Computed values

Within rev-vdW-DF2, SiH2(NHtBu)2 adsorbed on bare Ti(0001) (molecular adsorption, coverage 0.64 nm⁻²) (remark: at best metastable, as a reacted form is lower in r2SCAN+rVV10) is found to have a shortest Si(adsorbate)-Ti(surface) bond length of 2.52 angstrom. Within harmonic transition-state theory on r²SCAN+rVV10//rev-vdW-DF2, the dissociation of adsorbed H2O into OH* and H* on Ru(0001) carrying 0.6 p-cymene per nm² (1.59 nm² cell, cymene: p-cymene) (remark: the same calculation in rev-vdW-DF2 missed its lab check on clean surfaces' barriers; any barrier to entering the layer is left out) is found to have a log10 of the probability of reaction per impinging gas molecule at 300 °C, provided the layer does not block it of -1.5. a shorted capacitor of tetragonal (P42/nmc) ZrO2 (100) between RuAl(110) electrodes (8 cation planes thick, clamped to the polar phase's lattice, pseudocubic indices, fourfold axis in the plane along the polar phase's long axis, CsCl-type RuAl strained to fit the film, abrupt single-domain model) was studied in TASK on r²SCAN+rVV10 geometries (remark: the same calculation in HSE06 missed its lab check), where its mean of the top- and bottom-electrode barrier heights for electrons equals 1.42 eV and its p-type SBH (average of both contacts) equals 3.91 eV. A Zn atom (bonded to 4 O; 2.83 Å from the defect) at an O vacancy (charge 0; the missing O was bonded to 3 In and 1 Zn; nearest metals In at 2.0 Å, In at 2.1 Å, In at 2.5 Å, Zn at 2.8 Å and In at 3.0 Å) in amorphous ternary oxide containing indium and zinc in a mole ratio of 2 to 1 was studied in r2SCAN (remark: not checked against measurements; a learned potential made the glass; it may ionize in a larger cell; with the core hole its sign may differ), where its initial-state Zn 1s core-level binding energy shift relative to the Zn average in the defect-free film equals 0.26 eV and its initial-state Zn 1s core-level binding energy shift relative to the same atom in the defect-free structure equals -0.36 eV. Within RPBE//r²SCAN+rVV10, the reaction O-H* + O-GaEt2* → (O)2GaEt* + C2H6 (later ligand exchange; following O-H* + GaEt3 → O-GaEt2* + C2H6; the grafted Ga is bonded to one O and one OH of the surface) on bixbyite In2O3(111) with a bridging hydroxyl coverage of 3.4 OH/nm² (surface cell area 1.78 nm²) (remark: r2SCAN+rVV10 missed its lab check on barriers; a lower path may exist) is found to have a reaction barrier of 1.49 eV and a reverse activation barrier measured from the adsorbed final state of 1.40 eV. Within r2SCAN, substitutional vanadium on an tantalum site in a-Ta2N (averaged over sites) (remark: a learned potential made the glass) is found to have a V Bader charge of 1.02 e, a Bader volume of V of 10.7 Å3, a magnetic moment of the vanadium atom, m(V) of 0.4 μ_B and a nearest-neighbour distance from V of 2.00 angstrom. Within PBEsol ΔSCF on r²SCAN geometries, a Ti atom (bonded to 2 C at 2.02 Å, 1 O at 2.05 Å and 2 Al at 2.83 to 2.91 Å; bonded to the added O; 2.2 Å into the electrode from the electrode's other outer plane) at interstitial O (4.1 Å into the electrode from the electrode's outer plane) in a stack of monoclinic HfO2(001) slab confined between the (001) faces of two Ti3AlC electrodes (remark: atoms' shifts narrowly missed their lab check; one small model of the interface; the stack's own moments are left out) is found to have an E_B(Ti 2p, with defect) − E_B(Ti 2p, same atom without defect) of 0.27 eV, an initial-state part of the defect-induced Ti 2p BE shift (same atom, with vs. without the defect) of 0.23 eV and a final-state component of the Ti 2p CLS vs. the same atom in the defect-free cell of 0.04 eV. a carbon dangling bond bonded to three Si with B substituted for the carbon atom, near the interface of Al2O3 on 4H-SiC(0001) (1.1 Å inside 4H-SiC from interface 2, Al2O3/4H-SiC on the (000-1) C face) was studied in HISS (remark: one site in one model; shallow levels aren't counted), where its stable charge state in the p-type limit (E_F at the top of the 4H-SiC valence band) equals 1 e and its lowest-formation-energy charge state at the 4H-SiC conduction band minimum equals -2 e. (Zn, La) co-substituted perovskite SrZrO3 (1 Zn on Zr sites and 2 La on Sr sites per 8 formula units) (most favorable arrangement found, P1 symmetry, no external stress) was studied in r²SCAN+rVV10 (remark: not checked against measurements), where its average distance from Sr to its bonded neighbors equals 2.652 angstrom, its minimum bond length around Sr equals 2.457 angstrom, its Sr effective coordination number equals 7.4, its largest Sr displacement magnitude u_max from ideal positions equals 0.31 angstrom, its average distance from La to its bonded neighbors equals 2.551 angstrom and its minimum bond length around La equals 2.363 angstrom. O_i in a-Ga-Zn-O (Ga:Zn = 2:1) (averaged over sites) was studied in HSE06 (relaxed in HSE06) (remark: a learned potential made the glass; not checked against measurements, and a related check on crystals missed), where its effective correlation energy U equals -0.73 eV. gaseous WCl2Br3 (name: tribromodichlorotungsten) was studied in binary-encounter-Bethe (BEB) theory on G0W0 levels//ωB97X-D3(BJ) (remark: not checked against measurements), where its maximum total electron-impact ionization cross section equals 24.8 Å² and its electron energy E_max at peak ionization cross section equals 64 eV. An aluminum atom occupying a silicon lattice site complexed with a fluorine atom occupying an oxygen lattice site in hafnon (HfSiO4) (charge 0, Cs symmetry, local vibrational mode: the only one, in a phonon gap) was studied in PBEsol at r²SCAN's lattice (remark: its lab check passed, but had no case like this; may lie within the host's longitudinal optical band), where its ν_harm equals 567 cm-1.